| Crystal | Symmetry | Functional | Phonon-limited resistivity at 300 K [μΩ cm] |
|---|---|---|---|
| Mo₆GaSi (molybdenum gallium silicide) | #200 | PBEsol | 17.5 |